DFT results

crystal; system; method; remark; energy change on moving Be from the film's middle to the site, negative if favorable [eV per Be]
Pca2_1 ZrO2 (001) slab in vacuum (6 cation layers); polar c axis, 1×2 cell, 2 OH⁻ on the P+ face and 2 H⁺ on the P− face, 1 Be_Zr + 1 V_O per 53 Å² cell, Be in the outermost cation layer of the P+ face; PBEsol on r²SCAN+rVV10 geometries; "the same calculation in r2SCAN+rVV10 missed its lab check; includes a lasting rearrangement of the host; includes a rearrangement of a face with the dopants in the middle"; -0.479
free-standing (110)-cut membrane of rutile-structured TiO2 (P42/mnm) comprising 6 cationic layers; 2×1 surface cell, unpassivated surfaces, 1 Be_Ti and 1 V_O per 38 Å² supercell, dopants in the first (outermost) cation layer; LDA on r²SCAN+rVV10 geometries; the same calculation in r2SCAN+rVV10 missed its lab check; -0.775